At the DFT-PBEsol level, tetragonal ordered Mg0.2Zn0.8Te (I-4m2) shows an energy of formation of -0.5 eV per atom.
At the DFT-r2SCAN level, cubic AgInLaMg (F-43m) shows an energy of formation of -0.4 eV per atom.
At the DFT-PBEsol level, monoclinic Cs5F2H3 (C2/m) shows an energy of formation of -1.2 eV per atom.
According to DFT (LDA), Heusler AlCu2Hf (Fm-3m) has an energy of formation of -0.4 eV per atom.
According to DFT-PBEsol, rhombohedral As4Ga3In4N3 (R3m) has an energy of formation of 0.0 eV per atom.
At the DFT-HSE06 level, tetragonal HfSnZr (P4/nmm) shows an energy of formation of -0.5 eV per atom.
At the RPA@r2SCAN level, tetragonal AlCaSr2 (P4mm) (remark: doubtful: it includes the strain energy of another functional's geometry) shows an energy of formation of -0.1 eV per atom.
According to DFT (LDA), orthorhombic Nb5Pt (Cmmm) (remark: doubtful: it includes the strain energy of another functional's geometry) has an energy of formation of -0.2 eV per atom.
At the PET-OMAD-S (machine-learned potential) level, monoclinic Cu2MgS2SiTe2 (C2) shows an energy of formation of -0.5 eV per atom.
According to DFT-PBEsol, rhombohedral Al6InN7 (R3m) has an energy of formation of -1.2 eV per atom.
At the DFT-HSE06 level, YRu2GeSi (I4mm) (remark: doubtful: it includes the strain energy of another functional's geometry) shows an energy of formation of -1.0 eV per atom.
According to PET-OMAD-S+D3(BJ) (machine-learned potential), Ba3CaS4 (P4/mmm) has an energy of formation of -2.2 eV per atom.
At the rSCAN level, cubic Au4Mg3Zr (Im-3m) (remark: doubtful: it includes the strain energy of another functional's geometry) shows an energy of formation of -0.6 eV per atom.
At the DFT-r2SCAN level, Mg2HgZnTe3Se (Pm) shows an energy of formation of -0.8 eV per atom.
At the DFT-PBEsol level, orthorhombic FrLiMgSeTe (C222_1) shows an energy of formation of -1.2 eV per atom.
According to DFT-r2SCAN, monoclinic BBiCaO4 (C2/m) has an energy of formation of -2.4 eV per atom.
At the DFT-HSE06 level, cubic IrZn6 (Fm-3m) (remark: doubtful: it includes the strain energy of another functional's geometry) shows an energy of formation of -0.2 eV per atom.
According to optB88-vdW, orthorhombic Ga2SrY (Amm2) (remark: doubtful: it includes the strain energy of another functional's geometry) has an energy of formation of -0.5 eV per atom.
At the optB86b-vdW level, tetragonal GeRb2Te4Zn (I-42m) shows an energy of formation of -0.6 eV per atom.
According to DFT-HSE06, tetragonal Al2CuRu3 (P4/mmm) has an energy of formation of -0.3 eV per atom.
According to WC, Ca3S2Te (P-3m1) (remark: doubtful: it includes the strain energy of another functional's geometry) has an energy of formation of -2.0 eV per atom.
At the r2SCAN+rVV10+SOC level, tetragonal Ge7Pb (I-42m) shows an energy of formation of 0.1 eV per atom.
According to DFT-r2SCAN, monoclinic titanium tritelluride (TiTe3) (P2_1/m) (remark: doubtful: it includes the strain energy of another functional's geometry) has an energy of formation of -0.6 eV per atom.
At the DFT-HSE06 level, rhombohedral ordered ReSTe0.75Se0.25 (R3m) shows an energy of formation of -0.5 eV per atom.